Calculated properties

compound	space group	case	method	remark	¹¹B isotropic HFCC [MHz]	A_dip(¹¹B) (A∥ = A_iso + 2A_dip) [MHz]
BN	F-43m	substitutional chromium impurity at the boron site (Cr_B), charge 0, spin 3/2, about C2v symmetry, nucleus: B with 4 N at 1.53 to 1.58 Å, 2.6 Å from the atom with the most spin, mean of 2 alike	r2SCAN on HSE06 geometries	in a test radical the isotropic part was over 25% off the all-electron value	6.13	1.30